Simulation summary

[hybrid DFT (HSE06)] cubic CaF₂, Ag(Ca) (remark: this charge state isn't settled): distance from the Ag atom to its nearest neighbour, F (charge +2) = 2.17 Å, displacement of the Ag atom from the lattice site (charge +2) = 0.00 Å, distance from the Ag atom to its nearest neighbour, F (charge +1) = 2.12 Å, displacement of the Ag atom from the lattice site (charge +1) = 0.00 Å, distance from the Ag atom to its nearest neighbour, F (charge 0) = 2.18 Å, displacement of the Ag atom from the lattice site (charge 0) = 0.00 Å